DFT results

DFT-r2SCAN gives tetragonal Rb<sub>2</sub>Cd<sub>2</sub>AsBi (P4mm, no. 99) an elastic stiffness constant C<sub>44</sub> of 8.58 GPa, a polycrystalline Poisson's ratio ν (Hill average) of 0.269, a longitudinal acoustic velocity (polycrystalline average) of 2.618 km/s, a transverse wave speed c<sub>T</sub> in a polycrystalline solid of 1.472 km/s and a Debye temperature from elastic constants of 152.2 K.
PET-OMat-S (machine-learned potential) predicts that trigonal Co<sub>4</sub>MoTa (P-3m1, no. 164) has an elastic stiffness constant C<sub>44</sub> of 87.12 GPa, a polycrystalline Poisson's ratio ν (Hill average) of 0.287, a longitudinal acoustic velocity (polycrystalline average) of 5.503 km/s, a transverse wave speed c<sub>T</sub> in a polycrystalline solid of 3.008 km/s and a Debye temperature from elastic constants of 432.2 K.